{"formula": "interstitial H near the interface of pseudomorphic Si0.5Ge0.5 on Si(001)", "case": "1.4 Å into the Si from interface 1, bonded to 2 Si at charge +1, bonded to 1 Si at charge -1", "xc": "HSE06", "remark": "one site in one model; this method missed its lab check", "+1/-1 CTL relative to the Si0.5Ge0.5 VBM [eV]": 0.21, "trap level (+1/-1) below E_C of Si0.5Ge0.5 [eV]": 0.53, "ε(+1/-1) − E_VBM, Si [eV]": 0.72, "E_c − E(+1/-1), Si [eV]": 0.41}
{"formula": "a Si dangling bond (backed by three O) near the interface of SiO2 on Si0.5Ge0.5(001) strained to Si", "case": "3.2 Å into the amorphous SiO2 from interface 2", "xc": "TASK", "remark": "one site in one model; one charge is only metastable; the same calculation in HSE06 missed its lab check", "+1/0 CTL relative to the Si0.5Ge0.5 VBM [eV]": -0.66, "0/-1 CTL relative to the Si0.5Ge0.5 VBM [eV]": 1.12}